Calculated properties

O6PbSn2 (space group P42/mnm), (100) slab / DFT-r2SCAN / specific surface energy 1.2 J/m^2
Be2ZrGeN4 (space group I-42m), (103) surface / DFT-r2SCAN / specific surface energy 1.9 J/m^2